First-principles data

PtSe3TeTi (space group P3m1, trigonal)
functional: HSE06+D3(BJ)
density of states within about 0.4 eV of the Fermi level: 0.270 states/eV per atom

Ni7Ti (space group Fm-3m, cubic), vanadium-on-Ti substitution, 1 out of 4
functional: HISS
remark: doubtful: the cells may be in different spin or electronic states, so their differences needn't come from the stated change
density of states within about 0.4 eV of the Fermi level: 0.206 states/eV per atom
spin polarisation near the Fermi level: 0.48 %
net spin moment of the cell: 18.8 μB